Simulation summary

Task: estimate the rev-vdW-DF2 result for P in place of one Ti atom 0.2 Å below the Si/Ti-terminated Ti5Si3(0001) surface (P relaxes off the site).
Answer: vertical position of P above the clean surface's outermost atoms -0.97 angstrom, P displacement from the ideal lattice site 1.81 angstrom, shortest P–Ti distance 2.34 angstrom, Bader charge on P -1.27 e and largest atomic displacement in the host lattice 0.23 angstrom